{"compound": "InAlO3", "space_group": "R32, #155", "method": "DFT (PBE)", "lattice constant a [angstrom]": 5.240, "c [angstrom]": 13.76, "density [g cm⁻³]": 5.777, "avg. NN distance r_NN [angstrom]": 1.991, "mean nearest-neighbour (NN) distance of aluminum for a coordination number of 6 [angstrom]": 1.972}
{"compound": "boron nitride (110) surface", "space_group": "F-43m, #216", "system": "t_film = 11.5 Å", "method": "DFT (PBE)", "electron affinity (EA) [eV]": 4.16, "experimental value": "BN (cubic, F-43m): electron affinity = -0.3 eV"}
{"compound": "ThRu2Ge2", "space_group": "I4/mmm", "method": "PET-OMat-S (machine-learned potential)", "remark": "without LO-TO splitting", "highest optical phonon frequency at Γ [cm^-1]": 279}
{"compound": "Bi2Sb2PO4Cl", "space_group": "Cm, #8", "method": "HSE06@PBE", "calculated electronic band gap [eV]": 1.65}